K2CdGeCl6 (No. 146) by PBEsol → θ_D from elastic constants 181.1 K
KAlSbH (No. 160), +1% biaxial strain in the (0001) plane by r²SCAN → out-of-plane strain ε_⊥ for the (0001) orientation -0.408 %